Calculated properties

zinc-blende GaAs in F-43m, interstitial Co, charge +1, 2 unpaired electrons
functional: r²SCAN + T-matrix
remark: not checked against measurements; the defect's scattering is probably a little low; a charged defect's resonance can depend on the cell's size; leaves out scattering by the defect's spin or reorientation
f<sub>res</sub>,min from the phonon scattering phase shifts, sharp or broad resonance: 3.5 THz

amorphous HfO<sub>2</sub> bearing 6.7 fluorine atoms per square nanometer, C atom (bonded to O and 2 C; one of 2 alike) of intact adsorbed acetylacetone (enol), adsorption density 0.84 nm⁻²
functional: r²SCAN ΔSCF on r²SCAN+rVV10 geometries
remark: not checked against measurements; one small patch, and a learned potential made the glass; the surface is metastable, as it has a lower form
initial-state part of the C 1s shift (relative to C bonded to O and 2 C in gaseous Hacac, C-O 1.25 Å, C-C 1.43 to 1.50 Å): 2.11 eV

amorphous In-Ga-Zn-O (In:Ga:Zn = 1:4:1), O atom (neighbours Ga at 1.85 Å (which has 4 O), Zn at 2.01 Å (4 O), Zn at 2.07 Å (5 O); 3.06 Å from the defect) at an O vacancy holding one H (charge 0; as H on metal; the missing O was bonded to 1 In, 1 Ga and 1 Zn; nearest metals Zn at 2.3 Å, Ga at 2.4 Å, In at 2.6 Å, Ga at 2.9 Å and Zn at 3.1 Å)
functional: HSE06 on r²SCAN geometries
remark: a learned potential made the glass; this form is never the stable one in HSE06
s-orbital spin population in the atom's PAW sphere: 0.012 electrons
p-projected spin density integrated over the atomic PAW sphere: 0.096 electrons

Cu4 cluster adsorbed on Si(111) with 1 ML H (H to top Si atom ratio of 1:1)
functional: r²SCAN+rVV10
remark: this method missed its lab check; reactions weren't searched for, so a lower one may exist
relative energy of the surface-bond-cleaving geometry versus the lowest-lying intact geometry: -1.37 eV

β-Ga<sub>2</sub>O<sub>3</sub> in C2/m, substitutional K impurity at the Ga site, charge -1, spin 1/2, on the Ga site with 6 O at a mean 2.00 Å, about C1 symmetry, nucleus: Ga with 6 O at 1.95 to 2.08 Å, 2.08 Å from the atom with the most spin
functional: DD-PBE0 on HSE06 geometries
remark: this charge is never the stable one
C<sub>Q</sub>(⁶⁹Ga): -19.3 MHz
integrated spin magnetization in the atom's Voronoi volume: -0.005 electrons

breaking of the silicon-silicon bond in Si(OH)<sub>3</sub>-SiF<sub>3</sub> (a molecular model of silicon) by HF under aqueous conditions, plus 3 explicit H2O, etchant conc. 1 M, proceeding associatively
functional: B3LYP-D4/C-PCM
remark: this method missed its lab check
increase in Gibbs energy at 25 °C across the pair of points setting the barrier in ωB97M-V: 41.1 kJ/mol

clean Ru(0001), ordered monolayer of the carboxylic acid C12H25NO2 (R-COOH → RCOO* + ½ H2, R = 11-aminoundecyl), grafting density 5.29 molecules/nm², 1 per simulation cell
functional: optB88-vdW on rev-vdW-DF2 geometries
remark: not checked against measurements
grafting energy per molecule from the vapour onto the ungrafted surface (favourable when negative): -2.69 eV

non-crystalline GeSe<sub>2</sub>, one CO2 molecule, static geometry at the minimum-energy site of one simulation cell, centre 3.47 Å from the closest atom of the guest-free glass, closest contact O···Se = 3.31 Å
functional: r²SCAN+rVV10
remark: a learned potential made the glass
7th highest harmonic frequency of the guest (host atoms fixed): 70 cm⁻¹
8th highest harmonic frequency of the guest (host atoms fixed): 60 cm⁻¹
9th highest harmonic frequency of the guest (host atoms fixed): 30 cm⁻¹

α-cristobalite SiO<sub>2</sub>(101) surface with 4.9 single silanol groups per nm², W atom (bonded to 5 Cl, and to O of the surface) of intact adsorbed WCl5, adsorption density 0.61 nm⁻²
functional: r²SCAN ΔSCF on r²SCAN+rVV10 geometries
remark: not checked against measurements; about the mean of a spin-split line; less sure for a transition metal in a compound
shift in W 4f7/2 core ionisation energy relative to tungsten attached to 6 F in WF<sub>6</sub> gas: -4.84 eV
initial-state term of ΔE<sub>B</sub>(W 4f7/2) relative to W attached to 6 F in WF<sub>6</sub> gas: -2.89 eV
W 4f7/2 BE shift due to final-state effects, referenced to W with 6 bonded F neighbors in WF<sub>6</sub> vapor: -1.95 eV

bare MgO(100), ordered monolayer of the thiol C10H5F17S (R-SH → RS* + H*, R = 1H,1H,2H,2H-perfluorodecyl, H* on a surface anion), 2.84 molecules per nm², 1 per cell
functional: r²SCAN+rVV10 on rev-vdW-DF2 geometries
remark: not checked against measurements; protons moved, so the layer isn't quite the equation's product
grafting energy per molecule from the vapour onto the ungrafted surface (favourable when negative): -1.33 eV

gaseous TiCl2(NH2)2, name: diamidodichlorotitanium
functional: binary-encounter-Bethe (BEB) theory on G0W0 levels//ωB97X-D3(BJ)
remark: not checked against measurements
peak electron-impact total ionization cross section (TICS): 16.3 Å²
E(σ<sub>max</sub>) for electron-impact ionization: 72 eV

amorphous In-Ga-Zn-O (In:Ga:Zn = 2:3:1), O atom (bonded to 2 In, 1 Ga and 1 Zn; 3.45 Å from the defect) at interstitial H (charge -1; as H on metal; nearest metals In at 1.8 Å, In at 2.1 Å, Ga at 2.7 Å, Ga at 2.8 Å and In at 3.2 Å)
functional: r2SCAN
remark: such values missed their lab check; a learned potential made the glass; the structure isn't a minimum in HSE06; usually not the lowest form at this charge; includes a lasting rearrangement of the glass
¹⁷O quadrupolar coupling constant C_Q: 3.36 MHz
electric field gradient asymmetry parameter: 0.55